Simulation summary

WMoP₃Bi [Cm] / LDA / density of electronic states g(E) within roughly 0.2 eV on either side of the Fermi level: 0.206 states/eV per atom
CaF2-type cobalt disilicide / LDA / density of electronic states g(E) within roughly 0.2 eV on either side of the Fermi level: 0.332 states/eV per atom / average electron speed at the Fermi level: 7.676 10⁵ m/s
YBaCuFeO5 [P4mm], -1% biaxial strain in the (001) plane / PBE / density of electronic states g(E) within roughly 0.2 eV on either side of the Fermi level: 0.190 states/eV per atom / highest spin moment of any atom: 3.285 μ_B / E(ε) − E(0): 2.819 meV atom⁻¹
Heusler Ni₂MnGe [Fm3̄m], uniaxial strain ∥ [001]: +1.5% / PBEsol / density of electronic states g(E) within roughly 0.2 eV on either side of the Fermi level: 0.660 states/eV per atom / average electron speed at the Fermi level: 4.018 10⁵ m/s / spin polarization around the Fermi energy: -25.36 % / highest spin moment of any atom: 3.245 μ_B / E(ε) − E(0): -0.006 meV atom⁻¹ / uniaxial stress (+ tensile, − compressive): -0.041 GPa
Ru7Ni3 [Amm2] / PBE / density of electronic states g(E) within roughly 0.2 eV on either side of the Fermi level: 1.171 states/eV per atom
Co₂Mo [Fd3̄m] / PBE / density of electronic states g(E) within roughly 0.2 eV on either side of the Fermi level: 1.531 states/eV per atom
ZnPtY₂ [P4/mmm], under biaxial strain of -0.5% in the (001) plane / PW91 / density of electronic states g(E) within roughly 0.2 eV on either side of the Fermi level: 0.596 states/eV per atom / average electron speed at the Fermi level: 4.452 10⁵ m/s
VWS₂Se₂ [P3m1], under biaxial strain of -1% in the (0001) plane / SCAN / density of electronic states g(E) within roughly 0.2 eV on either side of the Fermi level: 0.107 states/eV per atom / spin polarization around the Fermi energy: -55.88 % / highest spin moment of any atom: 0.985 μ_B